DFT results

Cu1 Rh1 in R3̄m; RPA@r2SCAN; formation energy per atom 0.05 eV per atom
ZrVC in Cmmm; PET-MAD-S 1.6 (machine-learned potential); formation energy per atom -0.60 eV per atom
Hg7 Mg1 S1 Se7 in P3m1; PET-MAD-S 1.6 (machine-learned potential); formation energy per atom -0.40 eV per atom
Cu5 Sn1 in C2; HSE06 (remark: doubtful: it includes the strain energy of another functional's geometry); formation energy per atom 0.00 eV per atom